Compound & Space group & Method & Resistivity times mean free path along worst axis [×10⁻¹⁶ Ω m²] \\
\hline
tetragonal Ti12RhAl3 & P4/mmm & r2SCAN meta-GGA & 32.4 \\
trigonal LiBa3Re2O9 & P-3m1 & r2SCAN meta-GGA & 376 \\